tetragonal O3RbTe (I4mm), gap: HSE06, wavelength: 589, thickness: 500; r2SCAN with independent particles and HSE06's gap, where absorption reaches 1 per μm (remark: by direct transitions alone, 1.43 eV above the indirect gap); threshold energy hν for an absorption coefficient of 1 per micron 2.58 eV
triclinic Mo6S8Zr (P-1); an independent-particle absorption spectrum (r2SCAN, shifted to HSE06's gap) (remark: by direct transitions alone, 0.15 eV above the indirect gap); threshold energy hν for an absorption coefficient of 1 per micron 1.02 eV
alpha-Fe2O3 (R-3c), gap: own, wavelength: 193, thickness: 500; r2SCAN+U with independent particles and r2SCAN+U's gap, where absorption reaches 1 per μm (remark: by direct transitions alone, 0.04 eV above the indirect gap); threshold energy hν for an absorption coefficient of 1 per micron 2.48 eV
LiCu4B10C10N10I5 (P1), gap: HSE06, wavelength: 589, thickness: 500; r2SCAN+rVV10 with independent particles and HSE06's gap, where absorption reaches 1 per μm; threshold energy hν for an absorption coefficient of 1 per micron 0.80 eV
tetragonal Ga3In5Te20 (I-4); an independent-particle absorption spectrum (r2SCAN+rVV10, shifted to HSE06's gap); threshold energy hν for an absorption coefficient of 1 per micron 1.59 eV; zero-frequency birefringence at the independent-particle level 0.722; variation of the optical absorption onset with polarisation 0.36 eV; index of refraction n(λ → ∞) at the independent-particle level 3.60; ion-clamped dielectric constant within the independent-particle approximation (IPA) 12.93; maximum theoretical power conversion efficiency (PCE) of a solar absorber layer 50 nm thick 17.8 %
Pb4Lu2O7 (P21); r2SCAN with independent particles and HSE06's gap, where absorption reaches 1 per μm (remark: by direct transitions alone, 0.06 eV above the indirect gap); threshold energy hν for an absorption coefficient of 1 per micron 3.12 eV
trigonal Ba5O15Sn6 (P-3m1); r2SCAN+rVV10 with independent particles and HSE06's gap, where absorption reaches 1 per μm (remark: by direct transitions alone, 0.06 eV above the indirect gap); threshold energy hν for an absorption coefficient of 1 per micron 2.65 eV
triclinic O7Ti4 (P1), gap: own, wavelength: 589, thickness: 30; r2SCAN+U with independent particles and r2SCAN+U's gap, where absorption reaches 1 per μm (remark: by direct transitions alone, 0.06 eV above the indirect gap); threshold energy hν for an absorption coefficient of 1 per micron 0.72 eV
tetragonal As4Cu3Mg2Ta (P-42m), gap: HSE06, wavelength: 589, thickness: 500; r2SCAN with independent particles and HSE06's gap, where absorption reaches 1 per μm (remark: by direct transitions alone, 0.74 eV above the indirect gap); threshold energy hν for an absorption coefficient of 1 per micron 2.05 eV
Mg6WO8 (Cmmm); r2SCAN with independent particles and G0W0's gap, where absorption reaches 1 per μm (remark: by direct transitions alone, 0.43 eV above the indirect gap); threshold energy hν for an absorption coefficient of 1 per micron 2.91 eV
KInI2 (Pnma); r2SCAN with independent particles and HSE06's gap, where absorption reaches 1 per μm (remark: by direct transitions alone, 0.11 eV above the indirect gap); threshold energy hν for an absorption coefficient of 1 per micron 1.53 eV
trigonal LiSeSi (P-3m1); r2SCAN with independent particles and HSE06's gap, where absorption reaches 1 per μm; threshold energy hν for an absorption coefficient of 1 per micron 1.21 eV
rhombohedral Fe2MnO6Ti (R3); r2SCAN+U with independent particles and r2SCAN+U's gap, where absorption reaches 1 per μm (remark: by direct transitions alone, 0.33 eV above the indirect gap); threshold energy hν for an absorption coefficient of 1 per micron 1.95 eV
orthorhombic K2MgTe2 (Ibam); r2SCAN+rVV10 with independent particles and HSE06's gap, where absorption reaches 1 per μm (remark: by direct transitions alone, 0.18 eV above the indirect gap); threshold energy hν for an absorption coefficient of 1 per micron 3.44 eV
orthorhombic Cu3Li3S2Se (Cmcm); r2SCAN+rVV10 with independent particles and HSE06's gap, where absorption reaches 1 per μm; threshold energy hν for an absorption coefficient of 1 per micron 2.01 eV
Bi12GeO20 (I23); r2SCAN with independent particles and HSE06's gap, where absorption reaches 1 per μm (remark: by direct transitions alone, 0.34 eV above the indirect gap); threshold energy hν for an absorption coefficient of 1 per micron 4.06 eV
orthorhombic Ac3O7Rh (Cmcm); an independent-particle absorption spectrum (r2SCAN, shifted to HSE06's gap) (remark: by direct transitions alone, 0.16 eV above the indirect gap); threshold energy hν for an absorption coefficient of 1 per micron 1.28 eV
triclinic Al2Br4Cl2F4H14O14Zn7 (P-1); r2SCAN+rVV10 with independent particles and HSE06's gap, where absorption reaches 1 per μm; threshold energy hν for an absorption coefficient of 1 per micron 3.04 eV
rhombohedral FeGaO6Rh2 (R3); r2SCAN+U with independent particles and r2SCAN+U's gap, where absorption reaches 1 per μm (remark: by direct transitions alone, 0.08 eV above the indirect gap); threshold energy hν for an absorption coefficient of 1 per micron 1.37 eV
triclinic Br4F10H4Si3Y4 (P-1); r2SCAN with independent particles and HSE06's gap, where absorption reaches 1 per μm (remark: by direct transitions alone, 0.02 eV above the indirect gap); threshold energy hν for an absorption coefficient of 1 per micron 3.19 eV
Na5CuSb2 (Pmma); r2SCAN with independent particles and HSE06's gap, where absorption reaches 1 per μm; threshold energy hν for an absorption coefficient of 1 per micron 1.04 eV
monoclinic CuFeKO8P2 (P2_1/c); r2SCAN+U with independent particles and r2SCAN+U's gap, where absorption reaches 1 per μm (remark: by direct transitions alone, 0.04 eV above the indirect gap); threshold energy hν for an absorption coefficient of 1 per micron 1.74 eV
Lu2O3 (R-3c), gap: HSE06, wavelength: 1030, thickness: 500; r2SCAN with independent particles and HSE06's gap, where absorption reaches 1 per μm; threshold energy hν for an absorption coefficient of 1 per micron 5.96 eV